r2SCAN meta-GGA gives In2BiO5 (C2/c) a minimum atomic pair distance r_min of 2.073 Å.
DFT (PBEsol) predicts that CrFe5Ni6 (C2/m) (remark: doubtful) has a minimum atomic pair distance r_min of 2.426 Å.
HSE06 hybrid DFT gives Li5CuO4 (C2/m) a minimum atomic pair distance r_min of 1.840 Å.
DFT (PBEsol) predicts that CeY3S6 (P21/m) has a minimum atomic pair distance r_min of 2.642 Å.
r2SCAN meta-GGA predicts that MnFe2Ni3 (C2/m) has a minimum atomic pair distance r_min of 2.483 Å.
HSE06 hybrid DFT gives Cs2SrSn2S4 (C2/m) a minimum atomic pair distance r_min of 2.492 Å.
r2SCAN meta-GGA gives Ag2GeS3 (P2_1/c) a minimum atomic pair distance r_min of 2.189 Å.
r2SCAN meta-GGA predicts that HfNb5C4 (C2/m) has a minimum atomic pair distance r_min of 2.185 Å.
DFT (PBEsol) predicts that LiSeAsS (Cm) has a minimum atomic pair distance r_min of 2.199 Å.
HSE06 hybrid DFT gives NaLi2LaP2(10-10) surface (P-3m1) (11.1 Å film) (remark: doubtful: two programs disagree under PBEsol) a minimum atomic pair distance r_min of 2.369 Å.
DFT (PBEsol) predicts that copper antimony disulfide (CuSbS2) (C2/c) has a minimum atomic pair distance r_min of 2.263 Å.
HSE06 hybrid DFT predicts that gallium diiodide (GaI2) (C2) has a minimum atomic pair distance r_min of 2.558 Å.